Calculated properties

sulvanite copper niobium sulfide [P-43m, no. 215], neutral Cu on the Nb site, 32-atom cell, from the pure elements / PBEsol / ΔEf: 4.74 eV
ordered W₀.₂₅Mo₀.₇₅S₀.₇₅Se₁.₂₅ [P3m1, no. 156], neutral S vacancy (site 3 of 3), 36-atom cell, from the pure elements / PBE+D3(BJ) / ΔEf: 3.47 eV
ordered ZnTe₀.₂₅Se₀.₇₅ [P-43m, no. 215], neutral Zn vacancy, 32-atom cell, from the pure elements / PBE / ΔEf: 2.80 eV
titanium molybdenum silicide (TiMoSi₂) [Pmn2₁, no. 31], neutral Si on the Ti site, 32-atom cell, from the pure elements / PBE / ΔEf: 3.60 eV
ordered Ge₀.₂₅Si₀.₇₅ [Pmma, no. 51], neutral Ge vacancy, 32-atom cell, Si-rich / LDA (remark: doubtful: it includes the strain energy of another functional's geometry) / ΔEf: 3.62 eV
In₂GeSiO₇ [Cm, no. 8], neutral In interstitial, 33-atom cell, from the pure elements / PBEsol / ΔEf: 3.34 eV
ordered Hf₀.₇₅Zr₀.₂₅O₂ [P1, no. 1], neutral Hf vacancy (site 1 of 3), 24-atom cell, from the pure elements / LAK (remark: doubtful: it includes the strain energy of another functional's geometry) / ΔEf: 17.17 eV
4H-germanium, neutral H interstitial defect, 32-atom cell, from the pure elements / PBEsol (remark: doubtful: it includes the strain energy of another functional's geometry) / ΔEf: 0.96 eV
LaAs3O9 [C2221], neutral O vacancy (site 1 of 5), 26-atom cell, from the pure elements / PBEsol / ΔEf: 2.22 eV
CaAgP [P-62m], neutral P vacancy (next to 6 Ag and 3 Ca), 27-atom cell, from the pure elements / PBE / ΔEf: 2.00 eV
ordered W₀.₅Mo₀.₅STe [P-6m2, no. 187], neutral Te on the S site, 24-atom cell, from the pure elements / PET-MAD-S 1.6 (machine-learned potential) (remark: doubtful: it includes the strain energy of another functional's geometry) / ΔEf: 1.27 eV
monoclinic barium bismuthate [C2/m, no. 12], neutral C interstitial defect, 30-atom cell, from the pure elements / PBE / ΔEf: 0.98 eV
ordered W₀.₅Mo₀.₅S₀.₅Se₁.₅ [Pmn2₁, no. 31], neutral Se vacancy (site 3 of 3), 24-atom cell, from the pure elements / MACE-MPA-0 (machine-learned potential) (remark: doubtful: it includes the strain energy of another functional's geometry) / ΔEf: 2.61 eV
BaTiSi3O9 [P-6c2], neutral Ti-on-Si antisite, 28-atom cell, from the pure elements / r2SCAN / ΔEf: -0.06 eV
ordered Hf₀.₅Ti₀.₅O₂ [I-4m2, no. 119], neutral O vacancy (next to 1 Hf and 2 Ti), 30-atom cell, from the pure elements / MACE-MPA-0 (machine-learned potential) / ΔEf: 5.08 eV
In3AlAs4 [R3m], neutral In vacancy (site 3 of 3), 32-atom cell, from the pure elements / MACE-MPA-0 (machine-learned potential) / ΔEf: 1.94 eV
TaNbC2 [P-6m2], neutral Ta-on-Nb antisite, 32-atom cell, from the pure elements / PBE (remark: doubtful: it includes the strain energy of another functional's geometry) / ΔEf: -0.07 eV
niobium tungsten molybdenum sulfide (NbWMo₂S₈) [P1, no. 1], neutral S vacancy (site 6 of 8), 24-atom cell, from the pure elements / PBE+D3(BJ) (remark: doubtful: it relaxed to a cell whose proportions differ from the given one's by over 8%) / ΔEf: 3.10 eV
Na₃Cl₂I [P-3m1, no. 164], neutral Cl vacancy, 24-atom cell, from the pure elements / SevenNet-0+D3(BJ) (machine-learned potential) / ΔEf: 3.46 eV
ordered NbWS₃.₅Se₀.₅ [P3m1, no. 156], neutral W on the Nb site (next to 6 S), 36-atom cell, from the pure elements / PBE+D3(BJ) / ΔEf: 0.59 eV
lithium rhodium hydride (Li₄RhH₄) [I4/m, no. 87], neutral Li interstitial, 36-atom cell, from the pure elements / PBE (remark: doubtful: it includes the strain energy of another functional's geometry) / ΔEf: 1.58 eV
lanthanum nickel zinc oxide (La₂NiZnO₆) [R-3, no. 148], neutral La on the Ni site, 40-atom cell, from the pure elements / PBEsol (remark: doubtful) / ΔEf: -1.02 eV
Ca2ZnN2 [I4/mmm], neutral Zn-on-Ca antisite, 25-atom cell, from the pure elements / revPBE (remark: doubtful: it includes the strain energy of another functional's geometry) / ΔEf: 2.53 eV
ordered In₀.₈Al₀.₂P₀.₆As₀.₄ [Cm, no. 8], neutral P vacancy (next to 1 Al and 3 In), 30-atom cell, from the pure elements / PBEsol / ΔEf: 2.56 eV
Nb2S3Se [P-6m2], neutral S vacancy (site 1 of 3), 36-atom cell, from the pure elements / PBE+D3(BJ) / ΔEf: 2.67 eV
Ir2ZnSi2 [P-3m1], neutral Si vacancy, 30-atom cell, from the pure elements / PBE / ΔEf: 1.90 eV
ordered Zr₀.₅Ti₀.₅N [R-3m, no. 166], neutral Ti on the Zr site, 28-atom cell, from the pure elements / LDA (remark: doubtful: it includes the strain energy of another functional's geometry) / ΔEf: 0.28 eV
niobium titanium oxide (NbTi₃O₈) [Cmmm, no. 65], neutral Ti vacancy (site 1 of 2), 24-atom cell, from the pure elements / PBEsol / ΔEf: 9.84 eV
ordered Sn₀.₁₂₅Ge₀.₆₂₅Si₀.₂₅ [R3m, no. 160], neutral Si on the Ge site (site 4 of 5), 32-atom cell, from the pure elements / PBE / ΔEf: 0.07 eV
Si₂CGe [P3m1, no. 156], neutral Ge vacancy (site 1 of 3), 36-atom cell, from the pure elements / revPBE (remark: doubtful: it includes the strain energy of another functional's geometry) / ΔEf: -0.79 eV
TiP-type zirconium monoarsenide, neutral As vacancy (site 2 of 2), 32-atom cell, As-rich / r2SCAN / ΔEf: 4.03 eV
SnGe4Se2Te3 [Cm], neutral H interstitial, 30-atom cell, from the pure elements / LDA (remark: doubtful: it includes the strain energy of another functional's geometry) / ΔEf: 1.24 eV